Q: What does r²SCAN+rVV10 give for a shorted capacitor of wurtzite Al0.67Sc0.33N (0001) on Mo(110) and under Ti-ended TiN(111) (8 cation planes thick, ordered alloy with zigzag chains of the rarer cation, bcc Mo and rock-salt TiN strained to fit the film, abrupt single-domain model, polarized toward the top interface, at the interface that the polarization points away from) (remark: not checked against measurements; the top electrode is strained by up to 5.6%)?
A: The surface density of contacts between the film's Sc and the electrode's Mo is 15.7 per nm², the shortest Sc(film)–Mo(electrode) distance is 2.75 angstrom and the mean contact distance between the film's scandium and the electrode's molybdenum atoms is 3.28 angstrom.